Q: What does r2SCAN+rVV10//rev-vdW-DF2 give for dissociation of adsorbed HCl into Cl* and H* on Ir(111) at a Cl precoverage of 6.8 nm⁻² (lateral cell area: 1.03 nm²) (remark: not checked against measurements; an adsorbed state may be short-lived)?
A: The surface reaction energy ΔE, each adsorbate in its own cell is -0.94 eV.

Q: What does transition-state theory on RPBE with r2SCAN+rVV10's prefactor give for a single Cu adatom at a close-packed step on Cu(100) with Ge in every other edge site (remark: the same calculation in r2SCAN+rVV10 missed its lab check on barriers; the added element's arrangement is assumed)?
A: The Γ$_{hop}$ per path on the terrace at 25 °C is 7300 s⁻¹, the Γ$_{hop}$ per path on the terrace at 100 °C is 410000 s⁻¹, the Γ$_{hop}$ per path on the terrace at 250 °C is 4e+07 s⁻¹ and the Γ$_{hop}$ per path on the terrace at 400 °C is 5.1e+08 s⁻¹.

Task: estimate the PBE0-D3(BJ)/SMD//B3LYP-D4 result for aqueous-phase Hf–O bond scission via O-attack of NH$_{2}$OH on the HfO$_{2}$ model cluster Hf(OH)$_{3}$-OHf(OH)$_{3}$ (plus 3 explicit H2O, etchant conc. 1 M, route beginning with attachment of the incoming group to the metal) (remark: this method missed its lab check; includes the metal's uptake of water; the metal may hold too few waters; forms with a further bridge, which can be much lower, were left out).
Answer: relative Gibbs energy of the pre-reactive complex (25 °C, separated reactants as zero) -70.8 kJ mol⁻¹, G(TS1) − G(separated reactants) for Hf–O bond formation with H transfer at 25 °C -27.7 kJ mol⁻¹, Gibbs free energy of the first intermediate (bond intact, new non-water ligand on the metal) relative to the separated reactants at 25 °C -65.7 kJ mol⁻¹, relative free energy of the second transition structure (H transfer) at 25 °C, with the sum of the isolated reactants set to zero -54.3 kJ mol⁻¹, ΔG(separated reactants → Int2) at 25 °C, with the bond still intact and a new ligand other than water on the metal -69.2 kJ mol⁻¹ and relative Gibbs energy of TS3 (Hf-O scission, 25 °C, separated reactants = 0) -26.0 kJ mol⁻¹

Q: What does scalar-relativistic Hartree-Fock give for a single gas-phase pair of neutral Li and Re atoms (lowest-lying state found, central collision (b = 0), energy in the centre-of-mass frame) (remark: not checked against measurements; lacks spin-orbit coupling, which matters here)?
A: The distance of closest approach at 3 eV is 1.805 Å, the distance of closest approach at 10 eV is 1.344 Å, the distance of closest approach at 30 eV is 1.017 Å and the distance of closest approach at 100 eV is 0.749 Å.